* polar orthorhombic (Pca21) Hf0.5Zr0.5O2 with Ce on 6.25% of the cation sites, (111) film at 0% biaxial strain, one quasi-random Hf15Zr15Ce2O64 cell, uniform polarization reversal with the polar and spacer layers swapping roles: LDA (remark: the same calculation in r2SCAN+rVV10 missed its lab check; real films switch at far lower fields) theoretical intrinsic coercivity from the steepest slope of the polarization-reversal path, forward 12.0 MV/cm, backward intrinsic coercive field (maximum-slope estimate from the switching path) 11.9 MV/cm
* cation-deficient wurtzite Al0.75Sc0.25N with 4.17% of cation sites vacant to compensate Zr on 12.5% of cation sites, stress-free, one quasi-random Al28Sc12Zr6N48 cell, uniform polarization reversal through the layered hexagonal structure: LDA (remark: the same calculation in r2SCAN+rVV10 missed its lab check; real films switch at far lower fields) theoretical intrinsic coercivity from the steepest slope of the polarization-reversal path, forward 6.2 MV/cm, backward intrinsic coercive field (maximum-slope estimate from the switching path) 3.5 MV/cm
* cation-codoped polar orthorhombic Hf0.5Zr0.5O2 containing Al (3.12% of cation sites) and Ta (3.12% of cation sites), stress-free, one quasi-random Hf15Zr15AlTaO64 cell, uniform polarization reversal with the polar and spacer layers swapping roles: LDA (remark: the same calculation in r2SCAN+rVV10 missed its lab check; another path to the same state is lower; real films switch at far lower fields) theoretical intrinsic coercivity from the steepest slope of the polarization-reversal path, forward 17.5 MV/cm, backward intrinsic coercive field (maximum-slope estimate from the switching path) 18.3 MV/cm
* HfO2 in the polar orthorhombic Pca2_1 phase, (011) film at -1% biaxial strain, uniform polarization reversal through the tetragonal structure: r2SCAN (remark: the same calculation in r2SCAN+rVV10 missed its lab check; real films switch at far lower fields) theoretical intrinsic coercivity from the steepest slope of the polarization-reversal path, forward 21.2 MV/cm, backward intrinsic coercive field (maximum-slope estimate from the switching path) 21.5 MV/cm
* wurtzite Al0.75Sc0.25N alloyed with Zn at 2.08% of the metal sites and O at 2.08% of the non-metal sites, stress-free, one quasi-random Al35Sc12ZnN47O cell, uniform polarization reversal through the layered hexagonal structure: r2SCAN (remark: the same calculation in r2SCAN+rVV10 missed its lab check; real films switch at far lower fields) theoretical intrinsic coercivity from the steepest slope of the polarization-reversal path, forward 18.8 MV/cm, backward intrinsic coercive field (maximum-slope estimate from the switching path) 18.4 MV/cm
* Hf0.5Zr0.5O2 in the polar orthorhombic Pca2_1 structure with Y replacing 6.25% of the cations and O vacancies on 1.56% (compensating) and 3.12% (uncompensated) of the O sites, stress-free, one quasi-random Hf15Zr15Y2O61 cell, uniform polarization reversal with oxygen crossing the cation planes, through Pbcm: PBEsol (remark: the same calculation in r2SCAN+rVV10 missed its lab check; real films switch at far lower fields) theoretical intrinsic coercivity from the steepest slope of the polarization-reversal path, forward 15.8 MV/cm, backward intrinsic coercive field (maximum-slope estimate from the switching path) 14.6 MV/cm
* Ga-doped wurtzite Al0.83Sc0.17N with Ga on 50% of cation sites, stress-free, one quasi-random Ga24Al16Sc8N48 cell, uniform polarization reversal through the layered hexagonal structure: r2SCAN (remark: the same calculation in r2SCAN+rVV10 missed its lab check; real films switch at far lower fields) theoretical intrinsic coercivity from the steepest slope of the polarization-reversal path, forward 31.3 MV/cm, backward intrinsic coercive field (maximum-slope estimate from the switching path) 30.9 MV/cm
* polar Pca2₁ Hf0.5Zr0.5O2 containing Yb on 12.5% of cation sites together with compensating O-site vacancies on 3.12% of O sites, stress-free, one quasi-random Hf14Zr14Yb4O62 cell, uniform polarization reversal with oxygen crossing the cation planes, through Pbcm: PBEsol (remark: the same calculation in r2SCAN+rVV10 missed its lab check; real films switch at far lower fields) theoretical intrinsic coercivity from the steepest slope of the polarization-reversal path, forward 24.5 MV/cm, backward intrinsic coercive field (maximum-slope estimate from the switching path) 31.0 MV/cm
* Gd-doped wurtzite AlN with Gd on 33.3% of cation sites, stress-free, one quasi-random Al32Gd16N48 cell, uniform polarization reversal through the layered hexagonal structure: r2SCAN (remark: the same calculation in r2SCAN+rVV10 missed its lab check; real films switch at far lower fields) theoretical intrinsic coercivity from the steepest slope of the polarization-reversal path, forward 26.8 MV/cm, backward intrinsic coercive field (maximum-slope estimate from the switching path) 29.4 MV/cm
* polar Pca2₁ Hf0.5Zr0.5O2 containing Co on 3.12% of cation sites together with compensating O-site vacancies on 1.56% of O sites, stress-free, one quasi-random Zr16Hf15CoO63 cell, uniform polarization reversal through the tetragonal structure: LDA (remark: the same calculation in r2SCAN+rVV10 missed its lab check; real films switch at far lower fields) theoretical intrinsic coercivity from the steepest slope of the polarization-reversal path, forward 11.0 MV/cm, backward intrinsic coercive field (maximum-slope estimate from the switching path) 9.9 MV/cm
* Mg-doped wurtzite ZnO with Mg on 50% of cation sites, (0001) film at -2% biaxial strain, one quasi-random Zn24Mg24O48 cell, uniform polarization reversal through the layered hexagonal structure: LDA (remark: the same calculation in r2SCAN+rVV10 missed its lab check; real films switch at far lower fields) theoretical intrinsic coercivity from the steepest slope of the polarization-reversal path, forward 33.6 MV/cm, backward intrinsic coercive field (maximum-slope estimate from the switching path) 33.6 MV/cm
* Gd-doped wurtzite GaN with Gd on 16.7% of cation sites, (0001) film at +2% biaxial strain, one quasi-random Ga40Gd8N48 cell, uniform polarization reversal through the layered hexagonal structure: PBEsol (remark: the same calculation in r2SCAN+rVV10 missed its lab check; real films switch at far lower fields) theoretical intrinsic coercivity from the steepest slope of the polarization-reversal path, forward 29.7 MV/cm, backward intrinsic coercive field (maximum-slope estimate from the switching path) 29.9 MV/cm
* HfO2:Sn (Pca2₁, Sn on 25% of cation sites), stress-free, one quasi-random Hf24Sn8O64 cell, uniform polarization reversal through the tetragonal structure: PBEsol (remark: the same calculation in r2SCAN+rVV10 missed its lab check; the tetragonal structure is distorted; real films switch at far lower fields) theoretical intrinsic coercivity from the steepest slope of the polarization-reversal path, forward 21.5 MV/cm, backward intrinsic coercive field (maximum-slope estimate from the switching path) 12.2 MV/cm
* Zn-Ti co-doped wurtzite GaN with 25% Zn and 25% Ti on the cation sites, stress-free, one quasi-random Ga24Zn12Ti12N48 cell, uniform polarization reversal through the layered hexagonal structure: r2SCAN+rVV10 (remark: this method missed its lab check; real films switch at far lower fields) theoretical intrinsic coercivity from the steepest slope of the polarization-reversal path, forward 22.5 MV/cm, backward intrinsic coercive field (maximum-slope estimate from the switching path) 21.0 MV/cm
* polar Pca2₁ HfO2 containing Ba on 3.12% of cation sites together with compensating O-site vacancies on 1.56% of O sites, (001) film at +2% biaxial strain, one quasi-random Hf31BaO63 cell, uniform polarization reversal with oxygen crossing the cation planes, through Pbcm: LDA (remark: the same calculation in r2SCAN+rVV10 missed its lab check; real films switch at far lower fields) theoretical intrinsic coercivity from the steepest slope of the polarization-reversal path, forward 17.7 MV/cm, backward intrinsic coercive field (maximum-slope estimate from the switching path) 17.2 MV/cm
* wurtzite Al0.75Sc0.25N alloyed with Be at 4.17% of the metal sites and O at 4.17% of the non-metal sites, stress-free, one quasi-random Al34Sc12Be2N46O2 cell, uniform polarization reversal through the layered hexagonal structure: LDA (remark: the same calculation in r2SCAN+rVV10 missed its lab check; real films switch at far lower fields) theoretical intrinsic coercivity from the steepest slope of the polarization-reversal path, forward 12.6 MV/cm, backward intrinsic coercive field (maximum-slope estimate from the switching path) 12.2 MV/cm